{"compound": "monoclinic ZrO2", "space_group": "No. 14", "system": "lanthanum-carbon pair (La_{Zr}–C_{O}), charge +3, on the O site with 3 Zr at 2.05 to 2.16 Å, atom: Zr with 6 O at 2.09 to 2.22 Å and 1 C at 2.47 Å, 2.3 Å from the defect", "method": "r2SCAN", "net Bader charge on Zr in the ground state [e]": 2.60, "Zr Bader charge variation ΔQ with respect to the perfect lattice [e]": -0.06}